Formula	System	Functional	Remark	Anharmonic frequency (Morse estimate) [1/cm]
β-phase Si3N4 (0001) surface with areal densities of 6.0 NH2/nm² and 6.0 NH/nm²	band of the antisymmetric N-H stretch of weakly hydrogen-bonded NH2 bonded to Hf and Si (mixed with the N-H stretch of weakly hydrogen-bonded NH bonded to two Si; one mode per cell) at the reacting site after the step N-H* + Hf(NMe2)4 → N-Hf(NMe2)3* + HNMe2, simulation cell of 1.5 nm²	r2SCAN+rVV10	such values missed their lab check in r2SCAN+rVV10; the product may have lower forms; rough for a hydrogen-bonded group	3369
a-SiO2 surface at a coverage of 4.1 OH/nm²	band of the O-H stretch of hydrogen-bonded OH bonded to Si (the highest in wavenumber of 3 such; one mode per cell) at the reacting site after the step O-H* + SiMe3(NC4H8) → O-SiMe2(NC4H8)* + CH4, simulation cell of 1.5 nm²	r2SCAN+rVV10	such values missed their lab check in r2SCAN+rVV10; one small patch, and a learned potential made the glass; the product may have lower forms; rough for a hydrogen-bonded group	3169